Q: What does DFT (r2SCAN) give for an added Pd atom in HfC (space group Fm-3m) (having taken the site of one C, which it pushed off)?
A: The q_Bader(Pd) is -1.01 e, the local magnetic moment on Pd is 0 μB, the Ω_rel is 21.3 Å3, the nearest Pd–C separation is 2.15 Å and the nearest Pd–Hf separation is 2.53 Å.

Q: What does DFT (r2SCAN) give for interstitial Pd in amorphous Cu50Ta50 (relaxed from the largest voids, mean over sites) (remark: a learned potential made the glass)?
A: The net Bader charge on Pd in the relaxed resting position is -0.92 e, the volume assigned to palladium at rest by Bader partitioning of the charge density is 17.7 Å3, the m_Pd at the local minimum is 0 μB and the relaxed NN distance around Pd is 2.50 Å.

Q: What does DFT (r2SCAN) give for Pd migration by the vacancy mechanism in WSi2 (space group I4/mmm) (on Si's site, paired with a vacancy of Si)?
A: The net atomic charge of Pd from Bader analysis, lowest-energy state is -0.61 e, the Pd magnetic moment in the lowest-energy configuration is 0 μB, the relaxation volume Ω_rel of the lowest-energy state is 2.8 Å3, the d_min(Pd-Si) in the lowest-energy configuration is 2.47 Å and the d_min(Pd-W) in the lowest-energy configuration is 2.65 Å.

Q: What does r2SCAN on r2SCAN+rVV10 geometries give for a surface Pd atom (bonded to 9 Pd, and to Br of the adsorbate; level with the adsorbate-free surface's top heavy atom; one of 3 alike) beside reacted HBr (split into Br (on Pd) and H (on Pd)) on bare Pd(111) (coverage 0.95 per nm²) (remark: other products may be lower)?
A: The Bader atomic charge q(Pd) in the electronic ground state is 0.04 e and the atoms-in-molecules (AIM) charge on Pd with the core vacancy present and its charge counted is 0.22 e.

Task: estimate the DFT (r2SCAN) result for the point defect Pd_Nb in NbAl3 (niobium trialuminide) (space group I4/mmm, No. 139).
Answer: q_Bader(Pd) -1.77 e, local magnetic moment on Pd 0 μB, Ω_rel -1.5 Å3 and nearest Pd–Al separation 2.64 Å